First-principles data

[PBEsol+U+V] elpasolite CoF₆NaRb₂: d-state share of the valence band edge calculated with PBEsol+U+V = 24 %, mean Hubbard parameter U from linear-response calculations = 5.30 eV, mean linear-response V (metal–ligand) = 1.48 eV
[PBEsol+U+V] triclinic FeO₈S₂Sr in P-1: d-state share of the valence band edge calculated with PBEsol+U+V = 11 %, mean Hubbard parameter U from linear-response calculations = 8.03 eV, mean linear-response V (metal–ligand) = 1.36 eV
[PBEsol+U+V] monoclinic Cr₂O₇P₂ in C2/m: d-state share of the valence band edge calculated with PBEsol+U+V = 42 %, mean Hubbard parameter U from linear-response calculations = 7.29 eV, mean linear-response V (metal–ligand) = 1.40 eV
[PBEsol+U+V] tetragonal B₂MnO₄ in I-4: d-state share of the valence band edge calculated with PBEsol+U+V = 27 %, mean Hubbard parameter U from linear-response calculations = 6.11 eV, mean linear-response V (metal–ligand) = 0.71 eV
[PBEsol+U+V] rhombohedral CoF₆Si in R-3: d-state share of the valence band edge calculated with PBEsol+U+V = 25 %, mean Hubbard parameter U from linear-response calculations = 7.82 eV, mean linear-response V (metal–ligand) = 1.33 eV
[PBEsol+U+V] monoclinic B₂FeH₂O₅ in Cm: d-state share of the valence band edge calculated with PBEsol+U+V = 27 %, mean Hubbard parameter U from linear-response calculations = 7.08 eV, mean linear-response V (metal–ligand) = 0.85 eV
[PBEsol+U+V] O3-CrNaO₂ in R-3m: d-state share of the valence band edge calculated with PBEsol+U+V = 19 %, mean Hubbard parameter U from linear-response calculations = 6.27 eV, mean linear-response V (metal–ligand) = 0.95 eV
[PBEsol+U+V] tetragonal MnO₄S in I-4: d-state share of the valence band edge calculated with PBEsol+U+V = 10 %, mean Hubbard parameter U from linear-response calculations = 7.31 eV, mean linear-response V (metal–ligand) = 1.50 eV